1. gas-phase reaction AlCl2(OMe) → AlCl(OMe) + Cl: a collision-limit estimate on PBE0-D3(BJ) (remark: not checked against measurements) common logarithm of an upper bound on the high-pressure-limit rate constant in s⁻¹ at 200 °C -35.6, common logarithm of an upper bound on the high-pressure-limit rate constant in s⁻¹ at 300 °C -26.4, common logarithm of an upper bound on the high-pressure-limit rate constant in s⁻¹ at 400 °C -20.0
2. the gas-phase reaction Ag(hfac)(py) → Ag(hfac) + pyridine, hfac: hexafluoroacetylacetonato, py: pyridine: a collision-limit estimate on PBE0-D3(BJ) (remark: not checked against measurements) common logarithm of an upper bound on the high-pressure-limit rate constant in s⁻¹ at 200 °C 5.3, common logarithm of an upper bound on the high-pressure-limit rate constant in s⁻¹ at 300 °C 7.6, common logarithm of an upper bound on the high-pressure-limit rate constant in s⁻¹ at 400 °C 9.3
3. the gas-phase reaction GaMe2(NHMe) → GaMe2 + NHMe: a collision-limit estimate on CCSD(T)//PBE0-D3(BJ) (remark: not checked against measurements) common logarithm of an upper bound on the high-pressure-limit rate constant in s⁻¹ at 200 °C -21.7, common logarithm of an upper bound on the high-pressure-limit rate constant in s⁻¹ at 300 °C -14.6, common logarithm of an upper bound on the high-pressure-limit rate constant in s⁻¹ at 400 °C -9.6
4. the gas-phase reaction ZnCl2 → ZnCl + Cl: a collision-limit estimate on r2SCAN-D4//PBE0-D3(BJ) (remark: not checked against measurements) common logarithm of an upper bound on the high-pressure-limit rate constant in s⁻¹ at 200 °C -30.0, common logarithm of an upper bound on the high-pressure-limit rate constant in s⁻¹ at 300 °C -21.8, common logarithm of an upper bound on the high-pressure-limit rate constant in s⁻¹ at 400 °C -16.1
5. gas-phase reaction AlCl2(NHiPr) → AlCl2 + NHiPr: a collision-limit estimate on r2SCAN-D4//PBE0-D3(BJ) (remark: not checked against measurements) common logarithm of an upper bound on the high-pressure-limit rate constant in s⁻¹ at 200 °C -23.4, common logarithm of an upper bound on the high-pressure-limit rate constant in s⁻¹ at 300 °C -15.8, common logarithm of an upper bound on the high-pressure-limit rate constant in s⁻¹ at 400 °C -10.5
6. gas-phase reaction Si(NiPr2)(OMe)3 → Si(OMe)3 + NiPr2: a collision-limit estimate on CCSD(T)//PBE0-D3(BJ) (remark: not checked against measurements) common logarithm of an upper bound on the high-pressure-limit rate constant in s⁻¹ at 200 °C -26.2, common logarithm of an upper bound on the high-pressure-limit rate constant in s⁻¹ at 300 °C -18.0, common logarithm of an upper bound on the high-pressure-limit rate constant in s⁻¹ at 400 °C -12.3
7. gas-phase reaction YCp2H → YCp2 + H: a collision-limit estimate on CCSD(T)//PBE0-D3(BJ) (remark: not checked against measurements; the program warned about an electronic state) common logarithm of an upper bound on the high-pressure-limit rate constant in s⁻¹ at 200 °C -18.6, common logarithm of an upper bound on the high-pressure-limit rate constant in s⁻¹ at 300 °C -12.6, common logarithm of an upper bound on the high-pressure-limit rate constant in s⁻¹ at 400 °C -8.3
8. the gas-phase reaction IF5 → IF4 + F: a collision-limit estimate on CCSD(T)//PBE0-D3(BJ) (remark: not checked against measurements) common logarithm of an upper bound on the high-pressure-limit rate constant in s⁻¹ at 200 °C -23.9, common logarithm of an upper bound on the high-pressure-limit rate constant in s⁻¹ at 300 °C -16.6, common logarithm of an upper bound on the high-pressure-limit rate constant in s⁻¹ at 400 °C -11.5
9. gas-phase reaction CoCp(cod) → Co(cod) + Cp, cod: 1,5-cyclooctadiene: a collision-limit estimate on r2SCAN-D4//PBE0-D3(BJ) (remark: not checked against measurements) common logarithm of an upper bound on the high-pressure-limit rate constant in s⁻¹ at 200 °C -22.9, common logarithm of an upper bound on the high-pressure-limit rate constant in s⁻¹ at 300 °C -15.2, common logarithm of an upper bound on the high-pressure-limit rate constant in s⁻¹ at 400 °C -9.9
10. the gas-phase reaction Rh(acac)(cod) → Rh(cod) + acac, acac: acetylacetonato, cod: 1,5-cyclooctadiene: a collision-limit estimate on ωB97M(2)//PBE0-D3(BJ) (remark: not checked against measurements) common logarithm of an upper bound on the high-pressure-limit rate constant in s⁻¹ at 200 °C -27.6, common logarithm of an upper bound on the high-pressure-limit rate constant in s⁻¹ at 300 °C -19.0, common logarithm of an upper bound on the high-pressure-limit rate constant in s⁻¹ at 400 °C -12.9
11. gas-phase reaction YCp2Ph → YCp2 + Ph: a collision-limit estimate on CCSD(T)//PBE0-D3(BJ) (remark: not checked against measurements; the program warned about an electronic state) common logarithm of an upper bound on the high-pressure-limit rate constant in s⁻¹ at 200 °C -19.5, common logarithm of an upper bound on the high-pressure-limit rate constant in s⁻¹ at 300 °C -12.7, common logarithm of an upper bound on the high-pressure-limit rate constant in s⁻¹ at 400 °C -7.9
12. gas-phase reaction SnMe3(NHiPr) → SnMe3 + NHiPr: a collision-limit estimate on ωB97M-V//PBE0-D3(BJ) (remark: not checked against measurements) common logarithm of an upper bound on the high-pressure-limit rate constant in s⁻¹ at 200 °C -13.2, common logarithm of an upper bound on the high-pressure-limit rate constant in s⁻¹ at 300 °C -7.4, common logarithm of an upper bound on the high-pressure-limit rate constant in s⁻¹ at 400 °C -3.3
13. gas-phase reaction PbF3 → PbF2 + F: a collision-limit estimate on r2SCAN-D4//PBE0-D3(BJ) (remark: not checked against measurements) common logarithm of an upper bound on the high-pressure-limit rate constant in s⁻¹ at 200 °C -2.4, common logarithm of an upper bound on the high-pressure-limit rate constant in s⁻¹ at 300 °C 0.8, common logarithm of an upper bound on the high-pressure-limit rate constant in s⁻¹ at 400 °C 3.1
14. gas-phase reaction InCl(OiPr)2 → InCl(OiPr) + OiPr: a collision-limit estimate on PBE0-D3(BJ) (remark: not checked against measurements) common logarithm of an upper bound on the high-pressure-limit rate constant in s⁻¹ at 200 °C -10.1, common logarithm of an upper bound on the high-pressure-limit rate constant in s⁻¹ at 300 °C -4.7, common logarithm of an upper bound on the high-pressure-limit rate constant in s⁻¹ at 400 °C -1.0
15. gas-phase reaction In(CF3)Cl2 → In(CF3)Cl + Cl: a collision-limit estimate on ωB97M(2)//PBE0-D3(BJ) (remark: not checked against measurements) common logarithm of an upper bound on the high-pressure-limit rate constant in s⁻¹ at 200 °C -24.0, common logarithm of an upper bound on the high-pressure-limit rate constant in s⁻¹ at 300 °C -16.9, common logarithm of an upper bound on the high-pressure-limit rate constant in s⁻¹ at 400 °C -11.9
16. gas-phase reaction LaCl2(NCO) → LaCl2 + NCO: a collision-limit estimate on r2SCAN-D4//PBE0-D3(BJ) (remark: not checked against measurements) common logarithm of an upper bound on the high-pressure-limit rate constant in s⁻¹ at 200 °C -37.2, common logarithm of an upper bound on the high-pressure-limit rate constant in s⁻¹ at 300 °C -27.6, common logarithm of an upper bound on the high-pressure-limit rate constant in s⁻¹ at 400 °C -20.8
17. gas-phase reaction BiMe2 → BiMe + Me: a collision-limit estimate on ωB97M(2)//PBE0-D3(BJ) (remark: not checked against measurements) common logarithm of an upper bound on the high-pressure-limit rate constant in s⁻¹ at 200 °C -1.7, common logarithm of an upper bound on the high-pressure-limit rate constant in s⁻¹ at 300 °C 1.6, common logarithm of an upper bound on the high-pressure-limit rate constant in s⁻¹ at 400 °C 3.9
18. gas-phase reaction Lu(OMe)3 → Lu(OMe)2 + OMe: a collision-limit estimate on ωB97M-V//PBE0-D3(BJ) (remark: not checked against measurements) common logarithm of an upper bound on the high-pressure-limit rate constant in s⁻¹ at 200 °C -31.5, common logarithm of an upper bound on the high-pressure-limit rate constant in s⁻¹ at 300 °C -22.9, common logarithm of an upper bound on the high-pressure-limit rate constant in s⁻¹ at 400 °C -16.9
19. gas-phase reaction ZnMe(OtBu) → ZnMe + OtBu: a collision-limit estimate on CCSD(T)//PBE0-D3(BJ) (remark: not checked against measurements) common logarithm of an upper bound on the high-pressure-limit rate constant in s⁻¹ at 200 °C -25.7, common logarithm of an upper bound on the high-pressure-limit rate constant in s⁻¹ at 300 °C -18.0, common logarithm of an upper bound on the high-pressure-limit rate constant in s⁻¹ at 400 °C -12.6
20. gas-phase reaction AlF3(NMe3) → AlF3 + NMe3: a collision-limit estimate on ωB97M-V//PBE0-D3(BJ) (remark: not checked against measurements) common logarithm of an upper bound on the high-pressure-limit rate constant in s⁻¹ at 200 °C -2.6, common logarithm of an upper bound on the high-pressure-limit rate constant in s⁻¹ at 300 °C 1.0, common logarithm of an upper bound on the high-pressure-limit rate constant in s⁻¹ at 400 °C 3.6
21. gas-phase reaction GeCl3(hfac) → GeCl3 + hfac, hfac: hexafluoroacetylacetonato: a collision-limit estimate on PBE0-D3(BJ) (remark: not checked against measurements) common logarithm of an upper bound on the high-pressure-limit rate constant in s⁻¹ at 200 °C -9.5, common logarithm of an upper bound on the high-pressure-limit rate constant in s⁻¹ at 300 °C -4.2, common logarithm of an upper bound on the high-pressure-limit rate constant in s⁻¹ at 400 °C -0.4
22. the gas-phase reaction SnCl4(NH3) → SnCl4 + NH3: a collision-limit estimate on PBE0-D3(BJ) (remark: not checked against measurements) common logarithm of an upper bound on the high-pressure-limit rate constant in s⁻¹ at 200 °C 10.1, common logarithm of an upper bound on the high-pressure-limit rate constant in s⁻¹ at 300 °C 11.3, common logarithm of an upper bound on the high-pressure-limit rate constant in s⁻¹ at 400 °C 12.1
23. gas-phase reaction Sc(dmamp)3 → Sc(dmamp)2 + dmamp, dmamp: 1-dimethylamino-2-methyl-2-propoxo: a collision-limit estimate on ωB97M-V//PBE0-D3(BJ) (remark: not checked against measurements; the functionals disagree widely) common logarithm of an upper bound on the high-pressure-limit rate constant in s⁻¹ at 200 °C -37.9, common logarithm of an upper bound on the high-pressure-limit rate constant in s⁻¹ at 300 °C -27.4, common logarithm of an upper bound on the high-pressure-limit rate constant in s⁻¹ at 400 °C -20.0
24. gas-phase reaction GaMe2(OPh) → GaMe2 + OPh: a collision-limit estimate on CCSD(T)//PBE0-D3(BJ) (remark: not checked against measurements) common logarithm of an upper bound on the high-pressure-limit rate constant in s⁻¹ at 200 °C -19.6, common logarithm of an upper bound on the high-pressure-limit rate constant in s⁻¹ at 300 °C -12.8, common logarithm of an upper bound on the high-pressure-limit rate constant in s⁻¹ at 400 °C -8.1